## Ca2 Mg1 S3 in Immm, orthorhombic
HSE06 results
volume: 21.3 Å³/atom

## C3 Lu2 N6 in R32, rhombohedral
HSE06+BSE results
remark: doubtful
binding energy of the lowest direct exciton: 0.857 eV
energy of the lowest bright exciton: 4.143 eV
refractive index at 589 nm with excitons: 2.103

## Al1 Zn4 in C2/m, monoclinic
PET-MAD-S 1.6 (machine-learned potential) results
lowest optical phonon at the zone centre (negative if imaginary): 110.2 cm⁻¹

## Au2 In1 Pd1 Sb1 in P3m1, trigonal
PET-OMat-S (machine-learned potential) results
formation energy: -0.14 eV/atom